Computed values

According to HSE06 hybrid DFT, orthorhombic MgSi2O5 (space group Cmcm, #63) has a heat of formation of -2.73 eV atom⁻¹. At the HSE06 hybrid DFT level, rhombohedral LaYScAlO6 (space group R3, #146) (+1.6% biaxial (0001) strain at constant perpendicular cell length) shows a calculated bandgap of 5.98 eV.